SiS2 (P3221) by N12-SX -> computed band gap 3.6 eV
Al3InP3As (Pmm2) by HSE12 -> computed band gap 2.3 eV